First-principles data

| Compound | System | Functional | Remark | Result |
|---|---|---|---|---|
| germanium at the coincidence-lattice interface of copper (111) with the nitrogen-terminated (0001) face of WC-type TaN | area per solute 0.66 nm², supercell with 4:3 surface cells, rotation angle 30°, in-plane strains in TaN of -0.6% and -0.6% | RPBE | the same calculation in r2SCAN missed its lab check; an idealized interface, with no sites tried inside the TaN; the fracture surfaces are metastable | free-surface minus interface segregation energy per solute atom (Rice-Wang, negative = embrittling), with the solute on the TaN fracture surface -0.76 eV |
| interfacial S at coincident Mo(110)/w-AlN(000-1) (N-terminated) | area per solute 0.84 nm², supercell with 6:5 surface cells, rotation angle 19.5°, in-plane strains in AlN of 1.4% and -0.6% | RPBE | the same calculation in r2SCAN missed its lab check; an idealized interface, with no sites tried inside the AlN | change in ideal work of separation per segregant atom, Rice-Wang thermodynamic model, segregant on the Mo fracture surface (negative if embrittling) -2.05 eV |
| substitutional Ag on the Ni site at the Σ3 (111)[1-10] symmetric tilt grain boundary of CsCl-type NiAl | one segregated atom for every 0.57 nm² of boundary | DFT-PBEsol | not checked against measurements; the fracture surfaces are metastable | Rice-Wang strengthening energy per solute atom (positive = strengthening, negative = embrittling), solute in its most stable site on either fracture surface -1.33 eV |
| interstitial F at the coincidence interface of IrAl(110) with Ta-terminated WC-type TaN(0001) | one solute atom per 1.14 nm², matched at 9:16 surface cells, rotated by 5.9°, TaN strained by -0.4% and -4.2% | RPBE | the same calculation in r2SCAN missed its lab check; an idealized interface, with no sites tried inside the TaN; the conductor would break within itself first | free-surface minus interface segregation energy per solute atom (Rice-Wang, negative = embrittling), with the solute on the IrAl fracture surface -2.84 eV |
| bismuth solute at the Σ7 CSL symmetric tilt boundary (321)[-111] in fcc copper | one segregated atom for every 0.96 nm² of boundary | DFT (r2SCAN) | only its sign was checked against measurements | Rice-Wang strengthening energy per solute atom (positive = strengthening, negative = embrittling), solute in its most stable site on either fracture surface -2.03 eV; change in the Griffith work of interfacial separation due to the solute (most stable site on either fracture surface) -0.34 J/m^2 |
| In at the Σ5 (001) twist grain boundary in bcc Mo | one solute atom per 0.99 nm² | DFT-PBEsol | only its sign in r2SCAN was checked against measurements | Rice-Wang strengthening energy per solute atom (positive = strengthening, negative = embrittling), solute in its most stable site on either fracture surface -2.07 eV |
| P substituting for Si at the tetragonal WSi2(110)/Ta-terminated WC-type TaN(0001) coincidence interface | area per solute 0.71 nm², supercell with 4:9 surface cells, rotation angle 0.2°, in-plane strains in TaN of 3.1% and 2.3% | DFT-PBEsol | the same calculation in r2SCAN missed its lab check; an idealized interface, with no sites tried inside the TaN; the conductor would break within itself first | free-surface minus interface segregation energy per solute atom (Rice-Wang, negative = embrittling), with the solute on the WSi2 fracture surface -0.01 eV |
| H interstitial at the Al3Sc(111)/wurtzite AlN(000-1) CSL interface with N-terminated AlN | area per solute 1.16 nm², supercell with 4:13 surface cells, rotation angle 13.9°, in-plane strains in AlN of 3.2% and 3.2% | DFT-PBEsol | the same calculation in r2SCAN missed its lab check; an idealized interface, with no sites tried inside the AlN; on the faces it's nearly two separate defects; the conductor would break within itself first; the fracture surfaces are metastable | free-surface minus interface segregation energy per solute atom (Rice-Wang, negative = embrittling), with the solute on the Al3Sc fracture surface -0.25 eV |
| Ti at the coincidence interface of Cu(111) with Al-terminated wurtzite AlN(0001) | one solute atom per 0.72 nm², matched at 13:9 surface cells, rotated by 13.9°, AlN strained by -2.2% and -2.2% | DFT (r2SCAN) | this method missed its lab check; an idealized interface, with no sites tried inside the AlN; the conductor would break within itself first | change in ideal work of separation per segregant atom, Rice-Wang thermodynamic model, segregant on the Cu fracture surface (negative if embrittling) 0.14 eV; areal change in interface separation energy caused by the solute, solute left on the Cu surface 0.03 J/m^2 |
| W substituting for Ti at the coincidence interface of C54 TiSi2(001) with Ta-terminated WC-type TaN(0001) | interfacial area of 1.38 nm² per solute, 7:19 surface-cell matching, rotated 4.2°, strains of -1.2% and -1.8% applied to TaN, a the shortest and c the longest lattice axis | RPBE | the same calculation in r2SCAN missed its lab check; an idealized interface, with no sites tried inside the TaN; the conductor would break within itself first | free-surface minus interface segregation energy per solute atom (Rice-Wang, negative = embrittling), with the solute on the TaN fracture surface 2.57 eV |
| Nb segregated at the Σ3 (112)[1-10] symmetric tilt grain boundary in fcc Rh | one segregated atom for every 0.71 nm² of boundary | DFT (r2SCAN) | only its sign was checked against measurements | solute-induced change in the work of separation per solute atom in the Rice-Wang model, solute staying where cleavage leaves it (negative = embrittling) 0.06 eV; change in work of separation per area, solute retained at the site exposed by cleavage 0.01 J/m^2 |
| interstitial C at the coincidence interface of Si-terminated CoSi2(111) with bcc Ta(110) | 1 solute per 1.22 nm², 5:8 surface unit cell match, twist angle 24.7°, Ta strain 0.5% and -1.5% | DFT-PBEsol | the same calculation in r2SCAN missed its lab check; an idealized interface, with no sites tried inside the Ta; it's nearly two separate defects in one place; on the faces it's nearly two separate defects; the conductor would break within itself first | free-surface minus interface segregation energy per solute atom (Rice-Wang, negative = embrittling), with the solute on the CoSi2 fracture surface 1.71 eV |
| P at the Σ5 (210)[001] symmetric tilt grain boundary in bcc W | one solute atom per 0.90 nm² | DFT (r2SCAN) | only its sign was checked against measurements; may depend strongly on the coverage | solute-induced change in the work of separation per solute atom in the Rice-Wang model, solute staying where cleavage leaves it (negative = embrittling) -0.98 eV; change in work of separation per area, solute retained at the site exposed by cleavage -0.17 J/m^2 |
| substitutional Ge on the Cu site at the coincidence-site-lattice interface between Al-terminated θ-CuAl2(001) and bilayer graphene | one solute in every 1.08 nm², 3:20 surface cells coincident, 15° twist, graphene lattice strained by 3.5% and -0.4% | r2SCAN+rVV10 | the same calculation in r2SCAN missed its lab check; an idealized interface, with no sites tried inside the graphene | free-surface minus interface segregation energy per solute atom (Rice-Wang, negative = embrittling), with the solute on the CuAl2 fracture surface 0.03 eV; solute-induced change in the work of separation per unit area, with the solute left on the CuAl2 fracture surface 0.00 J/m^2 |
| interstitial F at the coincidence interface of Si-terminated NiSi2(111) with Si-terminated 3C-SiC(111) | one solute atom per 1.13 nm², matched at 9:13 surface cells, rotated by 13.9°, SiC strained by 2.9% and 2.9% | RPBE | the same calculation in r2SCAN missed its lab check; an idealized interface, with no sites tried inside the SiC; the conductor would break within itself first; includes a transfer of charge that parted faces wouldn't have | free-surface minus interface segregation energy per solute atom (Rice-Wang, negative = embrittling), with the solute on the SiC fracture surface -2.86 eV |
| nickel at the coincidence-lattice interface of molybdenum (110) with the nitrogen-terminated (0001) face of WC-type TaN | area per solute 1.05 nm², supercell with 15:14 surface cells, rotation angle 0.4°, in-plane strains in TaN of 1.4% and -0.7% | RPBE | the same calculation in r2SCAN missed its lab check; an idealized interface, with no sites tried inside the TaN; the fracture surfaces are metastable | change in ideal work of separation per segregant atom, Rice-Wang thermodynamic model, segregant on the Mo fracture surface (negative if embrittling) -0.84 eV |
| interstitial Cu at the Σ7 (21-30) twin boundary in WC-type TaN | one segregated atom for every 0.90 nm² of boundary | DFT-PBEsol | not checked against measurements; it's nearly two separate defects in one place; the fracture surfaces are metastable; the cut leaves faces that lie above the crystal's plain ones | Rice-Wang strengthening energy per solute atom (positive = strengthening, negative = embrittling), solute in its most stable site on either fracture surface -1.88 eV |
| substitutional Ru at a Si site of the coincidence interface joining Si-terminated CoSi2(111) to two graphene layers | one solute in every 1.10 nm², 3:7 surface cells coincident, 10.9° twist, graphene lattice strained by 0.1% and 0.1% | rev-vdW-DF2 | the same calculation in r2SCAN missed its lab check; an idealized interface, with no sites tried inside the graphene | free-surface minus interface segregation energy per solute atom (Rice-Wang, negative = embrittling), with the solute on the CoSi2 fracture surface -0.05 eV |
| Cu substituting for Sc at the coincidence interface of Al3Sc(111) with Ru(0001) | one solute atom per 0.87 nm², matched at 3:13 surface cells, rotated by 16.1°, Ru strained by 2.7% and 2.7% | DFT-PBEsol | the same calculation in r2SCAN missed its lab check; an idealized interface, with no sites tried inside the Ru; the conductor would break within itself first | change in ideal work of separation per segregant atom, Rice-Wang thermodynamic model, segregant on the Ru fracture surface (negative if embrittling) 1.89 eV |
| Ru substituting for Al at the coincidence interface of NiAl(110) with Ru(0001) | 1 solute per 0.93 nm², 8:15 surface unit cell match, twist angle 30°, Ru strain -0.2% and -2.2% | RPBE | the same calculation in r2SCAN missed its lab check; an idealized interface, with no sites tried inside the Ru; the conductor would break within itself first | free-surface minus interface segregation energy per solute atom (Rice-Wang, negative = embrittling), with the solute on the NiAl fracture surface 0.18 eV |
| Cu in place of an interfacial Sc atom in the Al3Sc(111)/Ti(0001) coincidence cell | 1 solute per 0.87 nm², 1:4 surface unit cell match, twist angle 0°, Ti strain -1.6% and -1.6% | DFT-PBEsol | the same calculation in r2SCAN missed its lab check; an idealized interface, with no sites tried inside the Ti; the conductor would break within itself first | change in ideal work of separation per segregant atom, Rice-Wang thermodynamic model, segregant on the Ti fracture surface (negative if embrittling) 1.31 eV |
| Mn_Co at the Si-terminated CoSi2(111)/N-terminated WC-type TaN(0001) coincidence interface | area per solute 0.86 nm², supercell with 7:12 surface cells, rotation angle 10.9°, in-plane strains in TaN of -2.2% and -2.2% | DFT (r2SCAN) | this method missed its lab check; an idealized interface, with no sites tried inside the TaN; a lower structure may exist; the clean interface may be only metastable; the conductor would break within itself first; the fracture surfaces are metastable | free-surface minus interface segregation energy per solute atom (Rice-Wang, negative = embrittling), with the solute on the CoSi2 fracture surface 0.64 eV; solute-induced change in the work of separation per unit area, with the solute left on the CoSi2 fracture surface 0.12 J/m^2 |
| nickel at the coincidence-lattice interface of rhodium (111) with the nitrogen-terminated (0001) face of WC-type TaN | area per solute 1.00 nm², supercell with 16:13 surface cells, rotation angle 13.9°, in-plane strains in TaN of 1.5% and 1.5% | DFT (r2SCAN) | this method missed its lab check; an idealized interface, with no sites tried inside the TaN; the host has moments that may be an artifact; the fracture surfaces are metastable | change in ideal work of separation per segregant atom, Rice-Wang thermodynamic model, segregant on the Rh fracture surface (negative if embrittling) 0.23 eV; areal change in interface separation energy caused by the solute, solute left on the Rh surface 0.04 J/m^2 |
| Mn substituting for Co at the coincidence interface of B20 CoSi(001) with Ti-terminated TiN(111) | area per solute 1.15 nm², supercell with 6:15 surface cells, rotation angle 0°, in-plane strains in TiN of 1.5% and -2.4% | DFT-PBEsol | the same calculation in r2SCAN missed its lab check; an idealized interface, with no sites tried inside the TiN; the interface was relaxed in a higher electronic state; the conductor would break within itself first | free-surface minus interface segregation energy per solute atom (Rice-Wang, negative = embrittling), with the solute on the TiN fracture surface 2.32 eV |
| Si at the coincidence interface of Ru(0001) with TiN(001) | one solute atom per 1.01 nm², matched at 16:11 surface cells, rotated by 4.3°, TiN strained by 3.1% and -0.2% | DFT (r2SCAN) | this method missed its lab check; an idealized interface, with no sites tried inside the TiN | change in ideal work of separation per segregant atom, Rice-Wang thermodynamic model, segregant on the Ru fracture surface (negative if embrittling) -0.02 eV; areal change in interface separation energy caused by the solute, solute left on the Ru surface 0.00 J/m^2 |
| aluminum at the coincidence-lattice interface of iridium (111) with the nitrogen-terminated (0001) face of WC-type TaN | area per solute 1.02 nm², supercell with 16:13 surface cells, rotation angle 13.9°, in-plane strains in TaN of 2.7% and 2.7% | RPBE | the same calculation in r2SCAN missed its lab check; an idealized interface, with no sites tried inside the TaN; the fracture surfaces are metastable | change in ideal work of separation per segregant atom, Rice-Wang thermodynamic model, segregant on the Ir fracture surface (negative if embrittling) 0.31 eV |
| Si at the Σ13 symmetric tilt grain boundary of fcc Al with boundary plane (510) and tilt axis [001] | one segregated atom for every 1.22 nm² of boundary | RPBE | only its sign in r2SCAN was checked against measurements | Rice-Wang strengthening energy per solute atom (positive = strengthening, negative = embrittling), solute in its most stable site on either fracture surface -0.08 eV |
| W on the Al site at the coincidence interface between RuAl(110) and O-terminated α-quartz SiO2(0001) | area per solute 1.26 nm², supercell with 10:6 surface cells, rotation angle 0°, in-plane strains in SiO2 of 1.1% and -1% | DFT (r2SCAN) | this method missed its lab check; an idealized interface, with no sites tried inside the SiO2; the partner has distorted; may not be fully relaxed; the host has moments that may be an artifact; the interface was relaxed in a higher electronic state; the conductor would break within itself first; the fracture surfaces are metastable; the bare oxygen-rich face may have a lower form | free-surface minus interface segregation energy per solute atom (Rice-Wang, negative = embrittling), with the solute on the RuAl fracture surface 0.00 eV; solute-induced change in the work of separation per unit area, with the solute left on the RuAl fracture surface 0.00 J/m^2 |
| Co substituted for Si at the (211) twin boundary of C11b-type WSi2 | one segregated atom for every 0.85 nm² of boundary | DFT (r2SCAN) | not checked against measurements; may not be fully relaxed | Rice-Wang strengthening energy per solute atom (positive = strengthening, negative = embrittling), solute in its most stable site on either fracture surface 1.38 eV; change in the Griffith work of interfacial separation due to the solute (most stable site on either fracture surface) 0.26 J/m^2; ΔE_seg,surf vs substitutional site in bulk WSi2, most stable site on either fracture surface, negative if bound -0.69 eV |
| Au at the coincidence-lattice interface between Cu(111) and Si-terminated 3C-SiC(111) | area per solute 0.72 nm², supercell with 13:9 surface cells, rotation angle 13.9°, in-plane strains in SiC of -1.4% and -1.4% | DFT (r2SCAN) | this method missed its lab check; an idealized interface, with no sites tried inside the SiC; the conductor would break within itself first | change in ideal work of separation per segregant atom, Rice-Wang thermodynamic model, segregant on the Cu fracture surface (negative if embrittling) -0.23 eV; areal change in interface separation energy caused by the solute, solute left on the Cu surface -0.05 J/m^2 |
| Al at the Ir(111)/Ti(0001) coincidence interface | 1 solute per 1.02 nm², 16:13 surface unit cell match, twist angle 13.9°, Ti strain 2.7% and 2.7% | DFT (r2SCAN) | this method missed its lab check; an idealized interface, with no sites tried inside the Ti; the interface's composition is only metastable; a lower structure may exist; the conductor would break within itself first | change in ideal work of separation per segregant atom, Rice-Wang thermodynamic model, segregant on the Ti fracture surface (negative if embrittling) 1.77 eV; areal change in interface separation energy caused by the solute, solute left on the Ti surface 0.28 J/m^2 |
| Mn substituting for Al at the coincidence interface of Al3Sc(111) with Ti-terminated TiN(111) | one solute atom per 0.87 nm², matched at 1:4 surface cells, rotated by 0°, TiN strained by -3.4% and -3.4% | DFT-PBEsol | the same calculation in r2SCAN missed its lab check; an idealized interface, with no sites tried inside the TiN; the conductor would break within itself first | free-surface minus interface segregation energy per solute atom (Rice-Wang, negative = embrittling), with the solute on the Al3Sc fracture surface 0.12 eV |